Calculated properties

[LAK on r2SCAN geometries] non-crystalline InGaZnO4 formed by cooling at 270 kelvin per picosecond, O atom (bonded to 2 In and 1 Zn at 1.99 to 2.09 Å), no defects, quench #7 (remark: such values missed their lab check; a learned potential made the glass): nuclear quadrupole coupling constant C_Q of ¹⁷O = 5.54 MHz